Simulation summary

amorphous InGaZnO4, Ga atom (bonded to 4 O and 1 H; to 4 O without the defect; 2.07 Å from the defect) at interstitial H (charge -1; as H on metal; nearest metals Ga at 1.6 Å, Ga at 2.1 Å, Zn at 3.3 Å, In at 3.3 Å and Ga at 3.3 Å) by DFT-r2SCAN (remark: such values missed their lab check; a learned potential made the glass; usually not the lowest form at this charge) => ⁷¹Ga QCC (C_Q) 19.7 MHz, electric-field-gradient (EFG) asymmetry η 0.42
amorphous GaZnO_x (Ga/Zn = 1/5), Zn atom (bonded to 4 O; 2.52 Å from the defect) at interstitial H (charge +1; as a hydroxyl; nearest metals Zn at 2.4 Å, Zn at 2.5 Å, Zn at 2.5 Å, Zn at 2.6 Å and Zn at 2.6 Å) by DFT-r2SCAN (remark: such values missed their lab check; a learned potential made the glass; the sign means little, as η is near 1) => nuclear quadrupole coupling constant C_Q of ⁶⁷Zn -25.1 MHz, electric-field-gradient (EFG) asymmetry η 0.93
*MoO2(NH)Br → *MoO2Br + *NH on β-Mo2N(001) (Mo/N-terminated) by optB88-vdW//rev-vdW-DF2 (remark: the same calculation in rev-vdW-DF2 missed its lab check; the program warned about an electronic state) => activation energy from the adsorbed reactant 1.12 eV
MoOS⁻ formation by electron attachment to gas-phase MoO2S with loss of a neutral oxygen atom by r2SCAN-D4//ωB97X-D3(BJ) (remark: not checked against measurements) => thermochemical onset at 0 K 3.72 eV
CH4 on the Si(100)-(2×1):F surface, one F on every dimer atom, coverage 0.85 per nm², intact by r2SCAN+rVV10 => deformation energy of the surface 0.01 eV, adsorbate deformation energy 0.00 eV, ΔE_int of the deformed adsorbate and slab -0.14 eV, E_ads,nl (nonlocal dispersion part of the adsorption energy) -0.11 eV, zero-point vibrational energy difference upon adsorption 0.04 eV, largest harmonic wavenumber of the adsorbed species 3166 1/cm
OH adsorbed on N-terminated ε-TaN(10-11) by rev-vdW-DF2 (remark: this method missed its lab check) => energy of formation from H2O(g) and H2(g) -2.15 eV
gas-phase ion-pair formation e⁻ + ZnEt(NHtBu) → Zn(NHtBu)⁻ + C2H5⁺ + e⁻ by PBE0-D3(BJ)//ωB97X-D3(BJ) (remark: not checked against measurements) => thermochemical onset at 0 K 9.82 eV
aqueous complex formation ([Mg(H2O)6]^2+ + C5H7O2^- = [Mg(C5H7O2)(H2O)4]^+ + 2 H2O), ligand, in any protonation state: acetylacetonate by r2SCAN-D4/SMD//B3LYP-D4 with 12 explicit outer waters (remark: the same calculation in ωB97M-V/SMD missed its lab check; the method's mean absolute error on like measurements is 1.9 log units) => log K for binding at 25 °C 8.8
amorphous Ga2O3, Ga atom (neighbours O at 1.94, 1.95, 1.95 and 2.05 Å; H at 1.62 Å; nearest metal Ga at 2.93 Å; 1.62 Å from the defect) at an O vacancy holding one H (charge -1; as H on metal; the missing O was bonded to 3 Ga; nearest metals Ga at 1.6 Å, Ga at 1.9 Å, Ga at 2.4 Å, Ga at 3.2 Å and Ga at 3.5 Å) by HSE06 on r2SCAN geometries (remark: such values missed their lab check; a learned potential made the glass; metals trap two of the electrons, and in HSE06 such forms are almost never as stable as charge +1) => ⁷¹Ga QCC (C_Q) 16.9 MHz, electric-field-gradient (EFG) asymmetry η 0.60
the reaction Co(CH3N(CH2)CH2CH2N(CH3)CH3)Cl2* → CoCl2* + CH3N(CH2)CH2CH2N(CH3)CH3* on Si-terminated CoSi2(111) by harmonic transition-state theory on optB88-vdW//rev-vdW-DF2 (remark: the same calculation in rev-vdW-DF2 missed its lab check on barriers; the saddle has no imaginary mode on a rigid slab; the saddle is mainly another motion than the bond's breaking) => log₁₀ of the forward rate constant kf (s⁻¹) at 200 °C 10.9, log₁₀ of the forward rate constant kf (s⁻¹) at 300 °C 11.3, log₁₀ of the forward rate constant kf (s⁻¹) at 400 °C 11.5, log10 of the reverse reaction rate per site in s⁻¹ at unit coverages and 300 °C 8.4
gas-phase reaction RuO4 + Si(OSiH3)3 → RuO3 + Si(O)(OSiH3)3, second reactant: a molecular model of an E′ centre, which is a threefold Si with an unpaired electron; surface modeled: silica by ωB97M-V//ωB97X-D3(BJ) (remark: not checked against measurements; the pair has a much lower bound form, so the molecule may stay on the site instead) => ΔH of reaction at 298 K -184.4 kJ/mol, reaction free energy ΔG at 100 °C and 1 bar -194.5 kJ/mol, reaction free energy ΔG at 200 °C and 1 bar -197.2 kJ/mol, reaction free energy ΔG at 300 °C and 1 bar -199.8 kJ/mol, reaction free energy ΔG at 400 °C and 1 bar -202.5 kJ/mol
gas-phase dissociation InH2Ph⁻ → InH2⁻ + Ph by ωB97M-V//ωB97X-D3(BJ) (remark: not checked against measurements) => dissociation energy (T = 0 K) 2.49 eV
amorphous SiO2 bearing 4.1 OH groups per square nanometer, surface Si atom (bonded to 3 O, and to C of the adsorbate; 1.4 Å below the adsorbate-free surface's top heavy atom) beside reacted CF2 (inserted into a surface Si-O bond), coverage 0.69 per nm² by r2SCAN ΔSCF on r2SCAN+rVV10 geometries (remark: its lab check passed, but had no case like this; one small patch, and a learned potential made the glass; the surface is metastable, as it has a lower form; other products may be lower) => Si 2p3/2 binding energy (referenced to the vacuum level of the adsorbate-free surface, calibrated to one measured line) 108.31 eV, silicon 2p3/2 core-electron binding energy shift (ΔCEBE) from the same level in the substrate -0.55 eV, initial-state part of BE(Si 2p3/2) − BE(substrate Si 2p3/2) -0.58 eV, Si 2p3/2 core-level shift from the substrate line (final-state part only) 0.03 eV
gaseous Pt(allyl)2, name: bis(allyl)platinum by binary-encounter-Bethe (BEB) theory on Hartree-Fock orbitals with an ωB97M-V threshold (remark: not checked against measurements; Hartree-Fock's electronic state may differ from DFT's) => total electron-impact ionization cross section at 50 eV 19.8 Å², total electron-impact ionization cross section at 70 eV 20.9 Å², total electron-impact ionization cross section at 100 eV 20.4 Å², total electron-impact ionization cross section at 200 eV 16.2 Å², total electron-impact ionization cross section at 500 eV 9.59 Å², total electron-impact ionization cross section at 1000 eV 5.83 Å²
the gas-phase dissociative electron attachment e⁻ + Te(NCO)2 → Te(NCO)⁻ + NCO by ωB97M-V//ωB97X-D3(BJ) (remark: not checked against measurements) => thermochemical onset at 0 K 0.01 eV
cyclo[CH(O)CH2CH2CHCHCH]* → chd* + O* on Ru(10-11), chd: 1,3-cyclohexadiene by harmonic transition-state theory on r2SCAN+rVV10//rev-vdW-DF2 (remark: the same calculation in rev-vdW-DF2 missed its lab check on barriers) => log₁₀ of the forward rate constant kf (s⁻¹) at 200 °C 8.1, log₁₀ of the forward rate constant kf (s⁻¹) at 300 °C 9.1, log₁₀ of the forward rate constant kf (s⁻¹) at 400 °C 9.9, log10 of the reverse reaction rate per site in s⁻¹ at unit coverages and 300 °C -1.2
amorphous Al2O3 surface bearing 7.2 OH groups per nm², MoO2Cl2 adsorbed on a full inhibitor layer of hexanethiol (bound by HexSH + OH* → C6H13S* + H2O; 4.5 per nm²), less one molecule per cell,, 1.11 nm² cell by r2SCAN+rVV10 (remark: one patch of a glass that a learned potential made; the slab has a lower form) => d(Cl_ads–H_surf), shortest 2.53 Å, vertical position of the precursor's Mo atom relative to the topmost non-hydrogen atom of the unperturbed layer, positive above -3.5 Å, total Bader charge of the adsorbed molecule -0.09 e
Si0.5Ge0.5(100)-(2×1), with one Cl on each dimer atom, one impact of a neutral 25 eV Ar atom, incident along the normal, on a line that passes 0.53 Å from Cl 2.0 Å above the top and 1.22 Å from Ge at the top, slab at 0 K, depths below the host's highest atom, negative above it by r2SCAN molecular dynamics (remark: one trajectory, not a mean) => projectile kinetic energy at 1.2 fs 25.01 eV, projectile kinetic energy at 7.1 fs 24.93 eV, projectile kinetic energy at 13 fs 24.00 eV, projectile kinetic energy at 19.3 fs 18.32 eV, projectile kinetic energy at 25.7 fs 6.99 eV, projectile kinetic energy at 29.6 fs 4.09 eV
breakup of the free negative ion HfCl4(NH3)⁻ into HfCl3(NH3)⁻ and Cl fragments by ωB97M-V//ωB97X-D3(BJ) (remark: not checked against measurements) => dissociation energy (T = 0 K) 5.02 eV
amorphous Si3N4 with 4.3 NH2 and 4.3 NH per nm², reaction N-H* + HfCp(NMe2)3 → N-Hf(C5H5)(NMe2)2* + HNMe2 (HfCp(NMe2)3 = (cyclopentadienyl)tris(dimethylamido)hafnium) at a full inhibitor layer of pivalic acid (bound by tBuCOOH + NH2* → C5H9O2* + NH3; 3.4 per nm²), less one molecule per cell,, 1.16 nm² cell, gas at 10 Pa by transition-state theory on r2SCAN+rVV10 (remark: not checked against measurements; from a constrained structure, not a true saddle; its edge-sharing tetrahedra may be unusually reactive; one patch of a glass that a learned potential made; the slab has a lower form; with estimated vibrations) => Arrhenius activation energy of the surface reaction starting from the adsorbed state at 250 °C 3.77 eV, lg(A/s⁻¹) for the forward reaction of the adsorbed reactant, T = 250 °C 11.0, log10 of the forward rate constant from the adsorbed state (s⁻¹) at 250 °C -25.4, log10 of the reactive uptake coefficient at 250 °C -37.7
gas-phase reaction ZnCl2(NH3) → ZnCl2 + NH3 by a collision-limit estimate on PBE0-D3(BJ) (remark: not checked against measurements) => log₁₀ of the upper-bound high-pressure-limit rate coefficient in s⁻¹ at 200 °C 5.9, log₁₀ of the upper-bound high-pressure-limit rate coefficient in s⁻¹ at 300 °C 7.6, log₁₀ of the upper-bound high-pressure-limit rate coefficient in s⁻¹ at 400 °C 8.7
Al(CH3)3Cl* + MoOCl2* → Al(CH3)2Cl* + MoO(CH3)Cl2* on Mo(110) by harmonic transition-state theory on r2SCAN+rVV10//rev-vdW-DF2 (remark: the same calculation in rev-vdW-DF2 missed its lab check on barriers; a bond is so stretched that an adsorbate may be little more than its pieces; close to its periodic image, so may depend on the cell's size; a lower path, on which other bonds change too, may exist; only an estimate, as no saddle converged) => log10 of the reverse reaction rate per site in s⁻¹ at unit coverages and 300 °C 4.3
SiH(CH3)3 + HI → SiHI(CH3)2 + CH4 (gas-phase protonolysis) by CCSD(T)//ωB97X-D3(BJ) => ΔH of reaction at 298 K -93.4 kJ/mol
m-hafnium oxide, N_i center, charge +3, C1 symmetry, local vibrational mode: the highest of 3, mainly a stretch of O-N by PBEsol at r2SCAN's lattice (remark: its lab check passed, but had no case like this) => harmonic wavenumber ν̃ 1244 1/cm
aqueous-phase Zn(OH)(H2O)2-OGa(OH)2(H2O), before any attack on the bond shown by the dash, its lowest tautomer has a proton moved by B3LYP-D4/C-PCM => Zn(central)–O(leaving) bond length 2.011 Å
TiCpCl adsorbed on Al-terminated γ-TiAl(110) by rev-vdW-DF2 => net Bader charge of the adsorbate -0.25 e, work function shift on adsorption at 1 adsorbate per 1.37 nm² -0.29 eV, highest-frequency harmonic mode of the adsorbate 3153 1/cm
an O vacancy near the interface of amorphous SiO2 on amorphous InGaZnO4, 1.6 Å into the amorphous SiO2 from interface 1, at a site bonded to 2 Si + 1 Zn by DFT-r2SCAN (remark: one site in one model; shallow levels aren't counted) => stable charge state across the a-InGaZnO4 band gap 2 e
gas-phase dissociative electron attachment e⁻ + Nb(NtBu)H3 → Nb(NtBu)H2 + H⁻ by r2SCAN-D4//ωB97X-D3(BJ) (remark: not checked against measurements) => thermochemical onset at 0 K 2.30 eV
wurtzite Al0.83Sc0.17N alloyed with Lu at 16.7% of the cation sites, stress-free, one quasi-random Al32Sc8Lu8N48 cell, lowest unconstrained path found for polarization reversal in 48 formula units by r2SCAN+rVV10 (remark: not checked against measurements) => activation barrier for ferroelectric switching 59.8 meV per formula unit
C6H6 overlayer on C54 TiSi2(131) (mixed Si/Ti termination, a < b < c), 1.84 nm² cell by RPBE//rev-vdW-DF2 (remark: not checked against measurements) => coverage-averaged adsorption energy at 0.5/nm², per adsorbate, negative when stable -0.12 eV, coverage-averaged adsorption energy at 1.1/nm², per adsorbate, negative when stable -0.08 eV, coverage-averaged adsorption energy at 1.6/nm², per adsorbate, negative when stable 0.03 eV, coverage-averaged adsorption energy at 2.2/nm², per adsorbate, negative when stable 0.08 eV, coverage-averaged adsorption energy at 2.7/nm², per adsorbate, negative when stable 0.14 eV
B31 nickel monosilicide, vacancy-assisted diffusion of substitutional Mo on Ni sites, path: the lowest for long-range travel along one line by RPBE (remark: not checked against measurements) => activation energy for migration 2.22 eV
the gas-phase dissociative ionization e⁻ + ReO(NH2) → Re(NH2) + O⁺ + 2 e⁻ by CCSD(T)//ωB97X-D3(BJ) (remark: not checked against measurements; some of this molecule's thresholds have a large triples correction) => thermochemical onset at 0 K 20.26 eV